Computed values

DFT (r2SCAN) gives helium at an interstitial site in tungsten monocarbide [P-6m2] (most favorable position, He surrounded by 3 W and 6 C atoms) a He Bader charge of -0.09 e and a volume of the He atom's Bader basin of 3.0 Å3.
DFT (r2SCAN) gives vacancy-trapped helium in aluminium [Fm-3m] (He in 12-fold Al coordination) a He Bader charge of -0.10 e and a volume of the He atom's Bader basin of 6.3 Å3.